| compound | case | functional | remark | ⁶⁷Zn Fermi contact coupling constant [MHz] | ⁶⁷Zn hyperfine principal value (smallest in magnitude) [MHz] | zinc-67 principal hyperfine parameter A of intermediate magnitude [MHz] | largest-magnitude ⁶⁷Zn A-tensor principal component [MHz] |
|---|---|---|---|---|---|---|---|
| amorphous In-Ga-Zn oxide (In:Ga:Zn = 1:3:6) | Zn atom (neighbours O at 1.83 and 1.85 Å; nearest metal Ga at 2.61 Å; 2.53 Å from the defect) at an O vacancy holding one H (charge 0; as H on metal; the missing O was bonded to 2 Ga and 1 Zn; nearest metals Ga at 1.8 Å, Zn at 2.0 Å, Ga at 2.4 Å, Zn at 2.5 Å and Zn at 3.1 Å) | r2SCAN | not checked against measurements; a learned potential made the glass; it may ionize in a larger cell; the isotropic part lacks core polarization; this form is never the stable one in HSE06 | 192 | 175 | 189 | 212 |
| In-Ga-Zn oxide (amorphous, 5:1:6 metal atomic ratio) | Zn atom (neighbours O at 1.98, 2.02 and 2.05 Å; H at 1.89 Å; nearest metal Zn at 2.82 Å; 1.89 Å from the defect) at an O vacancy holding two H (charge +1; as two H on metals; the missing O was bonded to 4 Zn; nearest metals Zn at 1.8 Å, Zn at 1.9 Å, Zn at 1.9 Å, Zn at 2.1 Å and Ga at 3.5 Å) | HSE06 on r2SCAN geometries | a learned potential made the glass; the structure isn't a minimum in HSE06; the isotropic part lacks core polarization; this form is never the stable one in HSE06 | -9.8 | -1.7 | -13.0 | -14.7 |
| In-Ga-Zn oxide (amorphous, 3:1:2 metal atomic ratio) | Zn atom (neighbours O at 2.02, 2.06, 2.09, 2.17 and 2.19 Å; H at 1.92 Å; nearest metal Ga at 2.84 Å; 1.92 Å from the defect) at interstitial H (charge 0; as H on metal; nearest metals Zn at 1.9 Å, In at 2.0 Å, Ga at 2.6 Å, In at 2.9 Å and Zn at 3.0 Å) | r2SCAN | a learned potential made the glass; the structure isn't a minimum in HSE06; the isotropic part lacks core polarization; this form is never the stable one in HSE06 | -34.8 | -23.9 | -35.2 | -45.3 |
| amorphous In-Zn oxide (In:Zn = 1:5) | Zn atom (neighbours O at 1.90, 1.91 and 1.96 Å; H at 1.71 Å; nearest metal Zn at 3.01 Å; 1.71 Å from the defect) at an O vacancy holding two H (charge +1; as two H on metals; the missing O was bonded to 4 Zn; nearest metals Zn at 1.8 Å, Zn at 1.9 Å, Zn at 2.3 Å, Zn at 2.4 Å and Zn at 3.1 Å) | HSE06 on r2SCAN geometries | a learned potential made the glass; the structure isn't a minimum in HSE06; the isotropic part lacks core polarization; this form is never the stable one in HSE06 | -22.1 | -3.6 | -27.3 | -35.5 |
| amorphous InGaZnO4 with a low mass density of 5.53 g cm⁻³ | Zn atom (neighbours O at 1.88, 1.89 and 1.95 Å; H at 1.82 Å; nearest metal Ga at 3.09 Å; 1.82 Å from the defect) at interstitial H (charge 0; as H on metal; nearest metals Zn at 1.7 Å, Zn at 1.8 Å, Ga at 3.1 Å, Zn at 3.4 Å and Ga at 3.6 Å) | LAK on r2SCAN geometries | a learned potential made the glass; the structure isn't a minimum in HSE06; the isotropic part lacks core polarization; this form is never the stable one in HSE06 | -44.5 | -33.3 | -45.4 | -54.8 |
| Ga-Zn-O in the amorphous phase (Ga:Zn at. ratio 1:5) | Zn atom (neighbours O at 1.93, 2.01, 2.14 and 2.18 Å; nearest metal Zn at 2.96 Å; 2.03 Å from the defect) at an O vacancy (charge +1; the missing O was bonded to 4 Zn; nearest metals Zn at 2.0 Å, Zn at 2.0 Å, Zn at 2.1 Å, Zn at 2.2 Å and Zn at 2.8 Å) | HSE06 on r2SCAN geometries | not checked against measurements; a learned potential made the glass; it may ionize in a larger cell; the isotropic part lacks core polarization; this form is never the stable one in HSE06 | 21.6 | 19.1 | 20.6 | 25.1 |
| amorphous In-Zn oxide (In:Zn = 1:3) | Zn atom (neighbours O at 1.95, 1.98, 2.01 and 2.34 Å; nearest metal Zn at 2.79 Å; 2.11 Å from the defect) at an O vacancy (charge +1; the missing O was bonded to 1 In and 3 Zn; nearest metals In at 1.9 Å, Zn at 2.0 Å, Zn at 2.1 Å, Zn at 2.3 Å and Zn at 3.4 Å) | r2SCAN | not checked against measurements; a learned potential made the glass; it may ionize in a larger cell; the isotropic part lacks core polarization; this form is never the stable one in HSE06 | 41.3 | 39.1 | 39.6 | 45.1 |
| amorphous In-Zn oxide (In:Zn = 2:1) | Zn atom (neighbours O at 1.92, 1.97 and 2.07 Å; nearest metal Zn at 2.70 Å; 1.84 Å from the defect) at an O vacancy (charge +1; the missing O was bonded to 1 In and 2 Zn; nearest metals Zn at 1.8 Å, In at 2.1 Å, Zn at 2.5 Å, In at 3.5 Å and In at 3.5 Å) | HSE06 on r2SCAN geometries | not checked against measurements; a learned potential made the glass; the isotropic part lacks core polarization; this form is never the stable one in HSE06 | 177 | 166 | 169 | 197 |
| In-Ga-Zn oxide (amorphous, 1:1:4 metal atomic ratio) | Zn atom (neighbours O at 1.93, 1.96 and 1.97 Å; H at 1.80 Å; nearest metal Zn at 2.88 Å; 1.8 Å from the defect) at an O vacancy holding two H (charge +1; as two H on metals; the missing O was bonded to 1 In and 3 Zn; nearest metals Zn at 1.8 Å, Zn at 1.9 Å, Zn at 2.1 Å, In at 2.6 Å and Ga at 3.2 Å) | LAK on r2SCAN geometries | a learned potential made the glass; the isotropic part lacks core polarization; this form is never the stable one in HSE06 | 14.7 | 8.5 | 11.6 | 23.9 |
| In-Ga-Zn oxide (amorphous, 4:1:1 metal atomic ratio) | Zn atom (neighbours O at 1.93, 1.98, 2.01 and 2.08 Å; H at 1.70 Å; nearest metal In at 2.92 Å; 1.7 Å from the defect) at interstitial H (charge 0; as H on metal; nearest metals Zn at 1.7 Å, In at 2.5 Å, In at 2.7 Å, Zn at 2.9 Å and In at 3.1 Å) | LAK on r2SCAN geometries | a learned potential made the glass; the structure isn't a minimum in HSE06; the isotropic part lacks core polarization; this form is never the stable one in HSE06 | -57.6 | -41.7 | -56.2 | -75.0 |
| Ga-Zn-O in the amorphous phase (Ga:Zn at. ratio 2:1) | Zn atom (neighbours O at 1.96, 1.99, 2.08 and 2.32 Å; nearest metal Ga at 2.78 Å; 1.64 Å from the defect) at an O vacancy (charge +1; the missing O was bonded to 2 Ga and 1 Zn; nearest metals Zn at 1.6 Å, Ga at 1.7 Å, Ga at 2.7 Å, Ga at 3.2 Å and Ga at 3.5 Å) | LAK on r2SCAN geometries | not checked against measurements; a learned potential made the glass; the isotropic part lacks core polarization; this form is never the stable one in HSE06 | 117 | 108 | 109 | 135 |
| In-Zn-O in the amorphous phase (In:Zn at. ratio 1:2) | Zn atom (neighbours O at 1.93, 1.93 and 1.94 Å; H at 1.78 Å; nearest metal Zn at 3.07 Å; 1.78 Å from the defect) at interstitial H (charge 0; as H on metal; nearest metals Zn at 1.8 Å, Zn at 1.8 Å, In at 3.0 Å, In at 3.1 Å and Zn at 3.2 Å) | r2SCAN | a learned potential made the glass; the structure isn't a minimum in HSE06; the isotropic part lacks core polarization; this form is never the stable one in HSE06 | -32.8 | -15.7 | -39.2 | -43.5 |
| Ga-Zn-O in the amorphous phase (Ga:Zn at. ratio 1:1) | Zn atom (neighbours O at 1.98, 2.03, 2.07, 2.09 and 2.16 Å; nearest metal Ga at 2.92 Å; 4.75 Å from the defect) at an O vacancy holding one H (charge 0; as H on metal; the missing O was bonded to 2 Ga and 1 Zn; nearest metals Ga at 1.8 Å, Ga at 2.0 Å, Zn at 2.4 Å, Ga at 3.6 Å and Ga at 3.7 Å) | r2SCAN | not checked against measurements; a learned potential made the glass; the isotropic part lacks core polarization; this form is never the stable one in HSE06 | 10.1 | 9.0 | 9.8 | 11.6 |
| Ga-Zn-O in the amorphous phase (Ga:Zn at. ratio 1:2) | Zn atom (neighbours O at 1.96, 1.99, 2.01 and 2.04 Å; nearest metal Zn at 2.69 Å; 4.57 Å from the defect) at an O vacancy (charge +1; the missing O was bonded to 1 Ga and 2 Zn; nearest metals Zn at 1.4 Å, Ga at 1.8 Å, Zn at 3.0 Å, Zn at 3.3 Å and Ga at 3.4 Å) | LAK on r2SCAN geometries | not checked against measurements; a learned potential made the glass; the isotropic part lacks core polarization; this form is never the stable one in HSE06 | 20.3 | 19.5 | 19.7 | 21.5 |
| amorphous Ga-Zn oxide (Ga:Zn = 5:1) | Zn atom (neighbours O at 1.90, 1.96, 1.98 and 2.06 Å; nearest metal Zn at 3.00 Å; 2.45 Å from the defect) at an O vacancy holding two H (charge +1; as unbonded H and H on metal; the missing O was bonded to 3 Ga; nearest metals Ga at 1.7 Å, Ga at 2.1 Å, Ga at 2.5 Å, Ga at 3.0 Å and Ga at 3.4 Å) | r2SCAN | a learned potential made the glass; the isotropic part lacks core polarization; this form is never the stable one in HSE06 | -16.1 | -14.9 | -16.3 | -17.1 |
| In-Ga-Zn oxide (amorphous, 3:1:1 metal atomic ratio) | Zn atom (neighbours O at 1.99, 2.01, 2.02 and 2.05 Å; nearest metal Zn at 3.13 Å; 2.4 Å from the defect) at interstitial H (charge 0; as H on metal; nearest metals In at 1.9 Å, Ga at 2.0 Å, Zn at 2.4 Å, In at 3.5 Å and Zn at 3.6 Å) | HSE06 on r2SCAN geometries | a learned potential made the glass; the structure isn't a minimum in HSE06; the isotropic part lacks core polarization; this form is never the stable one in HSE06 | -15.3 | -15.0 | -15.3 | -15.4 |